* YbB2O4 (space group Pbcn): r²SCAN lattice vibrational free energy at 50 K 104 meV atom⁻¹, lattice vibrational free energy at 100 K 102 meV atom⁻¹, lattice vibrational free energy at 200 K 93 meV atom⁻¹, lattice vibrational free energy at 298 K 77 meV atom⁻¹, lattice vibrational free energy at 600 K 0.0 meV atom⁻¹, lattice vibrational free energy at 1000 K -151 meV atom⁻¹
* AlNiBi2O6 (space group R3): r2SCAN+U lattice vibrational free energy at 50 K 59 meV atom⁻¹, lattice vibrational free energy at 100 K 57 meV atom⁻¹, lattice vibrational free energy at 200 K 47 meV atom⁻¹, lattice vibrational free energy at 298 K 29 meV atom⁻¹, lattice vibrational free energy at 600 K -64 meV atom⁻¹, lattice vibrational free energy at 1000 K -244 meV atom⁻¹
* VHfP (space group Pnma): r²SCAN lattice vibrational free energy at 50 K 46 meV atom⁻¹, lattice vibrational free energy at 100 K 44 meV atom⁻¹, lattice vibrational free energy at 200 K 32 meV atom⁻¹, lattice vibrational free energy at 298 K 11 meV atom⁻¹, lattice vibrational free energy at 600 K -95 meV atom⁻¹, lattice vibrational free energy at 1000 K -293 meV atom⁻¹
* Sn2Rb2O3 (space group R-3m): r²SCAN lattice vibrational free energy at 50 K 37 meV atom⁻¹, lattice vibrational free energy at 100 K 32 meV atom⁻¹, lattice vibrational free energy at 200 K 10 meV atom⁻¹, lattice vibrational free energy at 298 K -22 meV atom⁻¹, lattice vibrational free energy at 600 K -162 meV atom⁻¹, lattice vibrational free energy at 1000 K -405 meV atom⁻¹
* SrHfO3 (space group R-3): r²SCAN lattice vibrational free energy at 50 K 58 meV atom⁻¹, lattice vibrational free energy at 100 K 56 meV atom⁻¹, lattice vibrational free energy at 200 K 44 meV atom⁻¹, lattice vibrational free energy at 298 K 25 meV atom⁻¹, lattice vibrational free energy at 600 K -73 meV atom⁻¹, lattice vibrational free energy at 1000 K -259 meV atom⁻¹
* CoMoO3(SeO3)·H2O (space group P-1): r2SCAN+U lattice vibrational free energy at 50 K 111 meV atom⁻¹, lattice vibrational free energy at 100 K 109 meV atom⁻¹, lattice vibrational free energy at 200 K 100 meV atom⁻¹, lattice vibrational free energy at 298 K 85 meV atom⁻¹, lattice vibrational free energy at 600 K 8 meV atom⁻¹, lattice vibrational free energy at 1000 K -146 meV atom⁻¹
* Cs2Ni3S4 (space group P63/mmc): r2SCAN+rVV10 lattice vibrational free energy at 50 K 37 meV atom⁻¹, lattice vibrational free energy at 100 K 32 meV atom⁻¹, lattice vibrational free energy at 200 K 14 meV atom⁻¹, lattice vibrational free energy at 298 K -15 meV atom⁻¹, lattice vibrational free energy at 600 K -145 meV atom⁻¹, lattice vibrational free energy at 1000 K -376 meV atom⁻¹
* pyrochlore Mn2Er2O7: r2SCAN+U lattice vibrational free energy at 50 K 70 meV atom⁻¹, lattice vibrational free energy at 100 K 69 meV atom⁻¹, lattice vibrational free energy at 200 K 61 meV atom⁻¹, lattice vibrational free energy at 298 K 46 meV atom⁻¹, lattice vibrational free energy at 600 K -35 meV atom⁻¹, lattice vibrational free energy at 1000 K -198 meV atom⁻¹
* GeSbP (space group Pm): r2SCAN+rVV10 lattice vibrational free energy at 50 K 34 meV atom⁻¹, lattice vibrational free energy at 100 K 29 meV atom⁻¹, lattice vibrational free energy at 200 K 9 meV atom⁻¹, lattice vibrational free energy at 298 K -21 meV atom⁻¹, lattice vibrational free energy at 600 K -156 meV atom⁻¹, lattice vibrational free energy at 1000 K -394 meV atom⁻¹
* K4HgSb2 (space group R-3m): r2SCAN+rVV10 lattice vibrational free energy at 50 K 14 meV atom⁻¹, lattice vibrational free energy at 100 K 4 meV atom⁻¹, lattice vibrational free energy at 200 K -30 meV atom⁻¹, lattice vibrational free energy at 298 K -76 meV atom⁻¹, lattice vibrational free energy at 600 K -263 meV atom⁻¹, lattice vibrational free energy at 1000 K -571 meV atom⁻¹
* Ca4GeN4 (space group P21/c): r²SCAN lattice vibrational free energy at 50 K 59 meV atom⁻¹, lattice vibrational free energy at 100 K 58 meV atom⁻¹, lattice vibrational free energy at 200 K 49 meV atom⁻¹, lattice vibrational free energy at 298 K 32 meV atom⁻¹, lattice vibrational free energy at 600 K -59 meV atom⁻¹, lattice vibrational free energy at 1000 K -235 meV atom⁻¹
* Mg2Ba (space group P63/mmc): r²SCAN lattice vibrational free energy at 50 K 21 meV atom⁻¹, lattice vibrational free energy at 100 K 15 meV atom⁻¹, lattice vibrational free energy at 200 K -11 meV atom⁻¹, lattice vibrational free energy at 298 K -49 meV atom⁻¹, lattice vibrational free energy at 600 K -209 meV atom⁻¹, lattice vibrational free energy at 1000 K -481 meV atom⁻¹
* Sc2O3 (space group R-3c): r²SCAN lattice vibrational free energy at 50 K 68 meV atom⁻¹, lattice vibrational free energy at 100 K 68 meV atom⁻¹, lattice vibrational free energy at 200 K 62 meV atom⁻¹, lattice vibrational free energy at 298 K 49 meV atom⁻¹, lattice vibrational free energy at 600 K -28 meV atom⁻¹, lattice vibrational free energy at 1000 K -184 meV atom⁻¹
* Ca2Co(BO3)2 (space group C2/m): r2SCAN+U lattice vibrational free energy at 50 K 89 meV atom⁻¹, lattice vibrational free energy at 100 K 87 meV atom⁻¹, lattice vibrational free energy at 200 K 80 meV atom⁻¹, lattice vibrational free energy at 298 K 65 meV atom⁻¹, lattice vibrational free energy at 600 K -12 meV atom⁻¹, lattice vibrational free energy at 1000 K -166 meV atom⁻¹
* MoO2 (space group R3m): r2SCAN+U+rVV10 lattice vibrational free energy at 50 K 84 meV atom⁻¹, lattice vibrational free energy at 100 K 83 meV atom⁻¹, lattice vibrational free energy at 200 K 78 meV atom⁻¹, lattice vibrational free energy at 298 K 67 meV atom⁻¹, lattice vibrational free energy at 600 K 2 meV atom⁻¹, lattice vibrational free energy at 1000 K -137 meV atom⁻¹
* Ca3Si2As4 (space group C2/c): r²SCAN lattice vibrational free energy at 50 K 36 meV atom⁻¹, lattice vibrational free energy at 100 K 32 meV atom⁻¹, lattice vibrational free energy at 200 K 15 meV atom⁻¹, lattice vibrational free energy at 298 K -12 meV atom⁻¹, lattice vibrational free energy at 600 K -139 meV atom⁻¹, lattice vibrational free energy at 1000 K -365 meV atom⁻¹
* La4Ge3 (space group I-43d): r²SCAN lattice vibrational free energy at 50 K 19 meV atom⁻¹, lattice vibrational free energy at 100 K 12 meV atom⁻¹, lattice vibrational free energy at 200 K -16 meV atom⁻¹, lattice vibrational free energy at 298 K -56 meV atom⁻¹, lattice vibrational free energy at 600 K -223 meV atom⁻¹, lattice vibrational free energy at 1000 K -504 meV atom⁻¹
* WO2F (space group C2/c): r2SCAN+U lattice vibrational free energy at 50 K 65 meV atom⁻¹, lattice vibrational free energy at 100 K 63 meV atom⁻¹, lattice vibrational free energy at 200 K 53 meV atom⁻¹, lattice vibrational free energy at 298 K 35 meV atom⁻¹, lattice vibrational free energy at 600 K -57 meV atom⁻¹, lattice vibrational free energy at 1000 K -233 meV atom⁻¹
* NbCrBiO6 (space group Cmm2): r2SCAN+U lattice vibrational free energy at 50 K 65 meV atom⁻¹, lattice vibrational free energy at 100 K 64 meV atom⁻¹, lattice vibrational free energy at 200 K 55 meV atom⁻¹, lattice vibrational free energy at 298 K 38 meV atom⁻¹, lattice vibrational free energy at 600 K -49 meV atom⁻¹, lattice vibrational free energy at 1000 K -219 meV atom⁻¹
* Cu6GeMoS8 (space group P63mc): r²SCAN lattice vibrational free energy at 50 K 40 meV atom⁻¹, lattice vibrational free energy at 100 K 37 meV atom⁻¹, lattice vibrational free energy at 200 K 21 meV atom⁻¹, lattice vibrational free energy at 298 K -5 meV atom⁻¹, lattice vibrational free energy at 600 K -125 meV atom⁻¹, lattice vibrational free energy at 1000 K -343 meV atom⁻¹
* NiFeTi2Sb2 (space group R3m): r²SCAN lattice vibrational free energy at 50 K 38 meV atom⁻¹, lattice vibrational free energy at 100 K 36 meV atom⁻¹, lattice vibrational free energy at 200 K 22 meV atom⁻¹, lattice vibrational free energy at 298 K -1 meV atom⁻¹, lattice vibrational free energy at 600 K -117 meV atom⁻¹, lattice vibrational free energy at 1000 K -328 meV atom⁻¹
* ThK2SeS2 (space group C2/m): r2SCAN+rVV10 lattice vibrational free energy at 50 K 26 meV atom⁻¹, lattice vibrational free energy at 100 K 21 meV atom⁻¹, lattice vibrational free energy at 200 K -1 meV atom⁻¹, lattice vibrational free energy at 298 K -34 meV atom⁻¹, lattice vibrational free energy at 600 K -181 meV atom⁻¹, lattice vibrational free energy at 1000 K -434 meV atom⁻¹
* Zn2YbP2 (space group P-3m1): r²SCAN lattice vibrational free energy at 50 K 33 meV atom⁻¹, lattice vibrational free energy at 100 K 29 meV atom⁻¹, lattice vibrational free energy at 200 K 10 meV atom⁻¹, lattice vibrational free energy at 298 K -19 meV atom⁻¹, lattice vibrational free energy at 600 K -152 meV atom⁻¹, lattice vibrational free energy at 1000 K -387 meV atom⁻¹
* In5Bi3S12 (space group C2/m): r²SCAN lattice vibrational free energy at 50 K 31 meV atom⁻¹, lattice vibrational free energy at 100 K 26 meV atom⁻¹, lattice vibrational free energy at 200 K 6 meV atom⁻¹, lattice vibrational free energy at 298 K -26 meV atom⁻¹, lattice vibrational free energy at 600 K -164 meV atom⁻¹, lattice vibrational free energy at 1000 K -408 meV atom⁻¹
* Nd4Si3S12 (space group R3c): r²SCAN lattice vibrational free energy at 50 K 44 meV atom⁻¹, lattice vibrational free energy at 100 K 40 meV atom⁻¹, lattice vibrational free energy at 200 K 25 meV atom⁻¹, lattice vibrational free energy at 298 K -1 meV atom⁻¹, lattice vibrational free energy at 600 K -119 meV atom⁻¹, lattice vibrational free energy at 1000 K -333 meV atom⁻¹
* CaTi2O4 (space group Cmcm): r2SCAN+U lattice vibrational free energy at 50 K 66 meV atom⁻¹, lattice vibrational free energy at 100 K 66 meV atom⁻¹, lattice vibrational free energy at 200 K 59 meV atom⁻¹, lattice vibrational free energy at 298 K 46 meV atom⁻¹, lattice vibrational free energy at 600 K -33 meV atom⁻¹, lattice vibrational free energy at 1000 K -192 meV atom⁻¹
* β-WSnO4: r²SCAN lattice vibrational free energy at 50 K 61 meV atom⁻¹, lattice vibrational free energy at 100 K 58 meV atom⁻¹, lattice vibrational free energy at 200 K 42 meV atom⁻¹, lattice vibrational free energy at 298 K 17 meV atom⁻¹, lattice vibrational free energy at 600 K -94 meV atom⁻¹, lattice vibrational free energy at 1000 K -297 meV atom⁻¹
* K3PS4 (space group Pnma): r2SCAN+rVV10 lattice vibrational free energy at 50 K 37 meV atom⁻¹, lattice vibrational free energy at 100 K 33 meV atom⁻¹, lattice vibrational free energy at 200 K 13 meV atom⁻¹, lattice vibrational free energy at 298 K -17 meV atom⁻¹, lattice vibrational free energy at 600 K -150 meV atom⁻¹, lattice vibrational free energy at 1000 K -385 meV atom⁻¹
* clinobarylite (Be2BaSi2O7): r²SCAN lattice vibrational free energy at 50 K 98 meV atom⁻¹, lattice vibrational free energy at 100 K 96 meV atom⁻¹, lattice vibrational free energy at 200 K 90 meV atom⁻¹, lattice vibrational free energy at 298 K 78 meV atom⁻¹, lattice vibrational free energy at 600 K 13 meV atom⁻¹, lattice vibrational free energy at 1000 K -125 meV atom⁻¹
* AsSe2 (space group C2): r2SCAN+rVV10 lattice vibrational free energy at 50 K 25 meV atom⁻¹, lattice vibrational free energy at 100 K 19 meV atom⁻¹, lattice vibrational free energy at 200 K -7 meV atom⁻¹, lattice vibrational free energy at 298 K -43 meV atom⁻¹, lattice vibrational free energy at 600 K -198 meV atom⁻¹, lattice vibrational free energy at 1000 K -463 meV atom⁻¹
* CuK2P (space group Cmcm): r2SCAN+rVV10 lattice vibrational free energy at 50 K 26 meV atom⁻¹, lattice vibrational free energy at 100 K 21 meV atom⁻¹, lattice vibrational free energy at 200 K -2 meV atom⁻¹, lattice vibrational free energy at 298 K -36 meV atom⁻¹, lattice vibrational free energy at 600 K -185 meV atom⁻¹, lattice vibrational free energy at 1000 K -441 meV atom⁻¹
* VLiO2 (space group C2/m): r2SCAN+U lattice vibrational free energy at 50 K 70 meV atom⁻¹, lattice vibrational free energy at 100 K 69 meV atom⁻¹, lattice vibrational free energy at 200 K 63 meV atom⁻¹, lattice vibrational free energy at 298 K 51 meV atom⁻¹, lattice vibrational free energy at 600 K -23 meV atom⁻¹, lattice vibrational free energy at 1000 K -177 meV atom⁻¹